First-principles data

formula & space group & method & volume [Å³/atom] \\
\hline
AuCaRbS$_2$ & No. 67 & DFT-HSE06 & 30.7 \\